First-principles data

r2SCAN gives HfTa2WC4 (R3m, rhombohedral) a density of states within about 0.4 eV of the Fermi level of 0.289 states/eV per atom.
vdW-DF gives Sn3ZrS4Se4 (P-3m1, trigonal) (with the lattice vectors of Sn3GeS4Se4) a theoretical band gap of 0.56 eV.
GFN1-xTB (tight binding) gives SnSi2Ge3 (I-4m2) a volume of 24.5 Å³ per atom.
PET-MAD-S 1.6 (machine-learned potential) gives ordered Ge0.125Si0.875 (Pm, monoclinic) (-2.4% axial strain in the [001] direction) a lowest optical phonon at the zone centre (negative if imaginary) of 94.18 cm⁻¹.
PBEsol predicts that SrAgNiAs2 (I-4m2) (-1% biaxial strain in the (001) plane) has a theoretical band gap of 0.00 eV.
PBEsol gives antifluorite rubidium monoxide (Fm-3m, cubic) a static dielectric constant of 10.0.
LDA gives WMoS4 (P-6m2) an elastic constant C33 of 67.86 GPa, an elastic constant C44 of 27.27 GPa and a Poisson's ratio (Hill average) of 0.193.
optB88-vdW gives SrZn2Sb2 (P-3m1) (remark: doubtful) a density of states within about 0.2 eV of the Fermi level of 0.047 states/eV per atom.
PBEsol predicts that CdHfO2Se (P4/mmm, tetragonal) has a volume of 17.6 Å³ per atom.
vdW-DF-C09 gives MoSeTe (Pm) a hole mass (harmonic mean over directions) of 1.714 m_e.
PBEsol predicts that Ba3ZrTi2O9 (P4mm, tetragonal) has a volume of 13.3 Å³ per atom.
SevenNet-l3i5 (machine-learned potential) predicts that Ni3SSe2 (P3m1, trigonal) has a bulk modulus of 70 GPa.
MACE-MPA-0 (machine-learned potential) gives Hf3W2Si3 (P63/mcm) a formation energy of -0.61 eV per atom.
PBEsol gives aluminum antimonide (F-43m, cubic) (+2.4% biaxial strain parallel to (111)) an electron effective mass of 0.16 electron masses. Measurements on unstrained AlSb (F-43m) find an electron mass of 0.29 m_e (conductivity, X minima).
MACE-MPA-0 (machine-learned potential) gives Nb2Si3C5 (P3m1, trigonal) an elastic constant C11 of 303.1 GPa, an elastic constant C12 of 134.0 GPa, an elastic constant C13 of 122.5 GPa, an elastic constant C33 of 367.3 GPa and an elastic constant C44 of -40.80 GPa.
SCAN predicts that yttria (P42/nnm, tetragonal) has a theoretical band gap of 0.00 eV. Experiment gives Y2O3 (Ia-3) a band gap of 5.6 eV (approximate).